First-principles data

Ba3CoN3 (space group P63/m) was studied in r2SCAN, where its states at the Fermi level per eV per atom of its element (Ba 5d) equals 0.065, its states at the Fermi level per eV per atom of its element (Co 3d) equals 0.26 and its states at the Fermi level per eV per atom of its element (N 2p) equals 0.18.
Ti₄Fe₅Al (space group P4/mmm, #123) was studied in r2SCAN, where its states at the Fermi level per eV per atom of its element (Ti 3d) equals 0.097, its states at the Fermi level per eV per atom of its element (Fe 3d) equals 0.21 and its states at the Fermi level per eV per atom of its element (Al 3p) equals 0.13.
ZrFeAl (space group Amm2, #38) was studied in r2SCAN, where its states at the Fermi level per eV per atom of its element (Zr 4d) equals 0.89, its states at the Fermi level per eV per atom of its element (Fe 3d) equals 0.60 and its states at the Fermi level per eV per atom of its element (Al 3p) equals 0.22.
CaAgAu₂Ga₂ (space group P3̄m1, #164) was studied in r2SCAN, where its states at the Fermi level per eV per atom of its element (Ca 3d) equals 0.27, its states at the Fermi level per eV per atom of its element (Ag 4d) equals 0.057, its states at the Fermi level per eV per atom of its element (Au 5d) equals 0.079, its states at the Fermi level per eV per atom of its element (Ga 4s) equals 0.062 and its states at the Fermi level per eV per atom of its element (Ga 4p) equals 0.47.